First-principles data

α-cristobalite SiO2(101) surface with 4.9 NH2 groups per nm², etch step (*O)2SiF2 + HF(g) → (*O)SiF3 + *OH (HF breaking the Si-O back bond, with a neighbouring group of the surface as the proton's relay; once the site has reacted with 1 HF), 1.63 nm² surface cell by HSE06-D3(BJ)//r²SCAN+rVV10 with a CCSD(T) cluster correction (remark: r2SCAN+rVV10 missed its lab check on barriers; the surface is metastable, as it has a lower form) → E_act (adsorbed reactants → TS) 0.84 eV, E_TS (relative to separated reactants) 0.31 eV, reverse activation energy 0.72 eV